r²SCAN gives Ga₃Pt₄Dy₂ [No. 166] a volume per atom of 18.1 Å³/atom.
r²SCAN+rVV10 gives lithium tetrachloroaluminate (LiAlCl₄) [No. 63] a net magnetization of 0.00 Bohr magnetons per atom.
HSE gives Y₂P₄O₁₃ [No. 20] a computed electronic band gap of 7.61 eV.
isotropic Eliashberg theory in PBEsol gives Na3Ra5Pt [I4mm] a superconducting Tc within the isotropic approximation to Eliashberg theory of 0.0 K.